{"compound": "gas-phase reaction Mo(acac)3 → Mo(acac)2 + acac", "system": "acac: acetylacetonate", "method": "optB88-vdW//PBE0-D3(BJ)", "remark": "not checked against measurements", "reaction enthalpy at 298 K [kJ/mol]": 418.2}
{"compound": "the gas-phase oxidative addition Ru(CH3)Cp(CO) + SiH2Cl2 → Ru(SiH2Cl)(CH3)CpCl(CO)", "method": "PBE0-D3(BJ)//ωB97X-D3(BJ)", "remark": "the same calculation in ωB97M-V missed its lab check on transition metals' reaction enthalpies; the bond is only partly broken in the product", "reaction enthalpy at 298 K [kJ/mol]": -104.1}
{"compound": "protonolysis reaction TiI₄(g) + H₂O₂(g) → Ti(OOH)I₃(g) + HI(g)", "method": "CCSD(T)//ωB97X-D3(BJ)", "remark": "the same calculation in ωB97M-V missed its lab check on transition metals' reaction enthalpies", "reaction enthalpy at 298 K [kJ/mol]": -10.4}
{"compound": "gas-phase reaction SiF(CH3)3 → SiF(CH2)(CH3)2 + H", "method": "rev-vdW-DF2//PBE0-D3(BJ)", "remark": "not checked against measurements", "reaction enthalpy at 298 K [kJ/mol]": 424.6}